Calculated properties

According to DFT-r2SCAN, Hf5MnCo6 (Immm) has a volume of 15 Å³/atom.